Calculated properties

Electrons in α-dicalcium pyrophosphate was studied in HSE06 with spin–orbit coupling, where its Seebeck coefficient at 300 K (doping 1e+18 per cm³) equals -406 μV/K, its Seebeck coefficient at 300 K (doping 1e+19 per cm³) equals -215 μV/K and its Seebeck coefficient at 300 K (doping 1e+20 per cm³) equals -71 μV/K.

Holes in CaTi(BO3)2 (R-3) was studied in HSE06 with spin–orbit coupling, where its Seebeck coefficient at 300 K (doping 1e+18 per cm³) equals 702 μV/K, its Seebeck coefficient at 300 K (doping 1e+19 per cm³) equals 505 μV/K, its Seebeck coefficient at 300 K (doping 1e+20 per cm³) equals 311 μV/K and its Seebeck coefficient at 300 K (doping 1e+21 per cm³) equals 143 μV/K.

Within r²SCAN with spin–orbit coupling, electrons in BaZr2O5 (C2/m) is found to have a Seebeck coefficient at 300 K (doping 1e+18 per cm³) of -528 μV/K, a Seebeck coefficient at 300 K (doping 1e+19 per cm³) of -331 μV/K, a Seebeck coefficient at 300 K (doping 1e+20 per cm³) of -150 μV/K and a Seebeck coefficient at 300 K (doping 1e+21 per cm³) of -31 μV/K.

Within r²SCAN with spin–orbit coupling, electrons in SrLaCuTe2S (Cmcm) (remark: The undoped crystal's own electrons and holes change the coefficient by 10 μV/K or more up to 10¹⁸ per cm³ at 900 K, and the second set's often at heavier doping and lower temperature too. Those values hang on the gap, and on giving electrons and holes the same relaxation time. r2SCAN usually makes a gap too narrow. HSE06 gives these bands a gap of 1.07 eV) is found to have a Seebeck coefficient at 300 K (doping 1e+18 per cm³) of -428 μV/K, a Seebeck coefficient at 300 K (doping 1e+19 per cm³) of -235 μV/K and a Seebeck coefficient at 300 K (doping 1e+20 per cm³) of -80 μV/K.

Holes in Cu2HgSnSe2S2 (Fmm2) was studied in r²SCAN with spin–orbit coupling (remark: The undoped crystal's own electrons and holes change the coefficient by 10 μV/K or more up to 10¹⁹ per cm³ at 300 K, up to 10²⁰ at 600 K and up to 10²⁰ at 900 K, and the second set's often at heavier doping and lower temperature too. Those values, of which some even have their sign reversed, hang on the gap, and on giving electrons and holes the same relaxation time. r2SCAN usually makes a gap too narrow. HSE06 gives these bands a gap of 0.54 eV), where its Seebeck coefficient at 300 K (doping 1e+18 per cm³) equals -66 μV/K, its Seebeck coefficient at 300 K (doping 1e+19 per cm³) equals 223 μV/K, its Seebeck coefficient at 300 K (doping 1e+20 per cm³) equals 197 μV/K and its Seebeck coefficient at 300 K (doping 1e+21 per cm³) equals 67 μV/K.

Within r²SCAN with spin–orbit coupling, electrons in LiBaAlF6 (P2_1/c) is found to have a Seebeck coefficient at 300 K (doping 1e+18 per cm³) of -422 μV/K, a Seebeck coefficient at 300 K (doping 1e+19 per cm³) of -230 μV/K and a Seebeck coefficient at 300 K (doping 1e+20 per cm³) of -77 μV/K.

Electrons in LiCaN (Pnma) was studied in r²SCAN with spin–orbit coupling, where its Seebeck coefficient at 300 K (doping 1e+18 per cm³) equals -349 μV/K, its Seebeck coefficient at 300 K (doping 1e+19 per cm³) equals -165 μV/K and its Seebeck coefficient at 300 K (doping 1e+20 per cm³) equals -47 μV/K.

Electrons in ordered Ba0.5Ca0.5Te2 (P4/nbm) was studied in r²SCAN with spin–orbit coupling (remark: The undoped crystal's own electrons and holes change the coefficient by 10 μV/K or more up to 10¹⁹ per cm³ at 600 K and up to 10²⁰ at 900 K, and the second set's often at heavier doping and lower temperature too. Those values hang on the gap, and on giving electrons and holes the same relaxation time. r2SCAN usually makes a gap too narrow. HSE06 gives these bands a gap of 0.80 eV), where its Seebeck coefficient at 300 K (doping 1e+18 per cm³) equals -614 μV/K, its Seebeck coefficient at 300 K (doping 1e+19 per cm³) equals -417 μV/K, its Seebeck coefficient at 300 K (doping 1e+20 per cm³) equals -230 μV/K and its Seebeck coefficient at 300 K (doping 1e+21 per cm³) equals -96 μV/K.

Within HSE06 with spin–orbit coupling, holes in CuPtPS2 (Cmc2_1) is found to have a Seebeck coefficient at 300 K (doping 1e+18 per cm³) of 411 μV/K, a Seebeck coefficient at 300 K (doping 1e+19 per cm³) of 219 μV/K, a Seebeck coefficient at 300 K (doping 1e+20 per cm³) of 68 μV/K and a Seebeck coefficient at 300 K (doping 1e+21 per cm³) of 16 μV/K.

Electrons in ordered Ba0.5Sr0.25Ca0.25Se (P2/m) was studied in r²SCAN with spin–orbit coupling, where its Seebeck coefficient at 300 K (doping 1e+18 per cm³) equals -482 μV/K, its Seebeck coefficient at 300 K (doping 1e+19 per cm³) equals -290 μV/K, its Seebeck coefficient at 300 K (doping 1e+20 per cm³) equals -126 μV/K and its Seebeck coefficient at 300 K (doping 1e+21 per cm³) equals -32 μV/K.

Electrons in sodium thiocarbonate (C2/c) was studied in r²SCAN with spin–orbit coupling, where its Seebeck coefficient at 300 K (doping 1e+18 per cm³) equals -561 μV/K, its Seebeck coefficient at 300 K (doping 1e+19 per cm³) equals -364 μV/K, its Seebeck coefficient at 300 K (doping 1e+20 per cm³) equals -177 μV/K and its Seebeck coefficient at 300 K (doping 1e+21 per cm³) equals -45 μV/K.

Within r²SCAN with spin–orbit coupling, holes in A-type lanthanum(III) oxide is found to have a Seebeck coefficient at 300 K (doping 1e+18 per cm³) of 765 μV/K, a Seebeck coefficient at 300 K (doping 1e+19 per cm³) of 567 μV/K, a Seebeck coefficient at 300 K (doping 1e+20 per cm³) of 369 μV/K and a Seebeck coefficient at 300 K (doping 1e+21 per cm³) of 174 μV/K.

Within r²SCAN with spin–orbit coupling, electrons in La3AlS6 (Cmc2_1) is found to have a Seebeck coefficient at 300 K (doping 1e+18 per cm³) of -552 μV/K, a Seebeck coefficient at 300 K (doping 1e+19 per cm³) of -355 μV/K, a Seebeck coefficient at 300 K (doping 1e+20 per cm³) of -167 μV/K and a Seebeck coefficient at 300 K (doping 1e+21 per cm³) of -43 μV/K.

Electrons in Cu2HgSnSe3S (Cm) was studied in HSE06 with spin–orbit coupling, where its Seebeck coefficient at 300 K (doping 1e+18 per cm³) equals -168 μV/K and its Seebeck coefficient at 300 K (doping 1e+19 per cm³) equals -62 μV/K.

Electrons in Ba5Cd2Sb4O2 (C2/m) was studied in HSE06 with spin–orbit coupling, where its Seebeck coefficient at 300 K (doping 1e+18 per cm³) equals -442 μV/K, its Seebeck coefficient at 300 K (doping 1e+19 per cm³) equals -252 μV/K and its Seebeck coefficient at 300 K (doping 1e+20 per cm³) equals -91 μV/K.

Electrons in Cu2CdSiSe2S2 (C2) was studied in r²SCAN with spin–orbit coupling, where its Seebeck coefficient at 300 K (doping 1e+18 per cm³) equals -265 μV/K, its Seebeck coefficient at 300 K (doping 1e+19 per cm³) equals -102 μV/K and its Seebeck coefficient at 300 K (doping 1e+20 per cm³) equals -29 μV/K.

Within r²SCAN with spin–orbit coupling, holes in Na2HgO2 (I4/mmm) is found to have a Seebeck coefficient at 300 K (doping 1e+18 per cm³) of 702 μV/K, a Seebeck coefficient at 300 K (doping 1e+19 per cm³) of 505 μV/K, a Seebeck coefficient at 300 K (doping 1e+20 per cm³) of 318 μV/K and a Seebeck coefficient at 300 K (doping 1e+21 per cm³) of 171 μV/K.

Holes in Ca6Te5Se (C2/m) was studied in r²SCAN with spin–orbit coupling, where its Seebeck coefficient at 300 K (doping 1e+18 per cm³) equals 455 μV/K, its Seebeck coefficient at 300 K (doping 1e+19 per cm³) equals 261 μV/K, its Seebeck coefficient at 300 K (doping 1e+20 per cm³) equals 98 μV/K and its Seebeck coefficient at 300 K (doping 1e+21 per cm³) equals 26 μV/K.

Electrons in InB5O8(OH)2 (C2) was studied in r²SCAN with spin–orbit coupling, where its Seebeck coefficient at 300 K (doping 1e+18 per cm³) equals -514 μV/K, its Seebeck coefficient at 300 K (doping 1e+19 per cm³) equals -318 μV/K, its Seebeck coefficient at 300 K (doping 1e+20 per cm³) equals -140 μV/K and its Seebeck coefficient at 300 K (doping 1e+21 per cm³) equals -30 μV/K.

Electrons in Lu2ZrO5 (Cmcm) was studied in HSE06 with spin–orbit coupling, where its Seebeck coefficient at 300 K (doping 1e+18 per cm³) equals -401 μV/K, its Seebeck coefficient at 300 K (doping 1e+19 per cm³) equals -211 μV/K, its Seebeck coefficient at 300 K (doping 1e+20 per cm³) equals -67 μV/K and its Seebeck coefficient at 300 K (doping 1e+21 per cm³) equals -32 μV/K.

Electrons in andalusite (Al2SiO5) was studied in HSE06 with spin–orbit coupling, where its Seebeck coefficient at 300 K (doping 1e+18 per cm³) equals -393 μV/K, its Seebeck coefficient at 300 K (doping 1e+19 per cm³) equals -203 μV/K and its Seebeck coefficient at 300 K (doping 1e+20 per cm³) equals -63 μV/K.

Holes in MnAlSi (I4mm) was studied in HSE06 with spin–orbit coupling, where its Seebeck coefficient at 300 K (doping 1e+18 per cm³) equals 640 μV/K, its Seebeck coefficient at 300 K (doping 1e+19 per cm³) equals 442 μV/K, its Seebeck coefficient at 300 K (doping 1e+20 per cm³) equals 249 μV/K and its Seebeck coefficient at 300 K (doping 1e+21 per cm³) equals 88 μV/K.

Within HSE06 with spin–orbit coupling, holes in RbBF4 (Pnma) (remark: The holes are so heavy that they may hop rather than move in bands, which the calculation assumes) is found to have a Seebeck coefficient at 300 K (doping 1e+18 per cm³) of 891 μV/K, a Seebeck coefficient at 300 K (doping 1e+19 per cm³) of 692 μV/K, a Seebeck coefficient at 300 K (doping 1e+20 per cm³) of 494 μV/K and a Seebeck coefficient at 300 K (doping 1e+21 per cm³) of 296 μV/K.

Within HSE06 with spin–orbit coupling, holes in Ba4Bi2O (I4mm) is found to have a Seebeck coefficient at 300 K (doping 1e+18 per cm³) of 325 μV/K, a Seebeck coefficient at 300 K (doping 1e+19 per cm³) of 151 μV/K and a Seebeck coefficient at 300 K (doping 1e+20 per cm³) of 38 μV/K.